First-principles data

α-cristobalite SiO2(101) with 4.9 F per nm², etch step (*O)3SiF + CHF3(g) → (*O)2SiF2 + *OCHF2 (CHF3 breaking the Si-O back bond), 1.63 nm² cell / r2SCAN+rVV10 / Si-F distance at the transition state (a bond that the reaction forms) 1.76 Å / O-C distance at the transition state (a bond that the reaction forms) 2.42 Å / scissile F–C bond length in the transition structure 2.27 Å / scissile Si–O bond length in the transition structure 1.68 Å / lower-bound value of the transition structure's imaginary frequency 259 cm^-1
Cl-Si(100) surface (2×1, 1 Cl on each dimer atom), etch step (*Si)2(*SiCl)Si• + COF2(g) → (*Si)2(*SiCl)SiF + COF(g) (the dangling bond taking F from COF2), cell area 1.18 nm² / r2SCAN+rVV10 / Si-F distance at the transition state (a bond that the reaction forms) 1.99 Å / scissile F–C bond length in the transition structure 1.63 Å / lower-bound value of the transition structure's imaginary frequency 707 cm^-1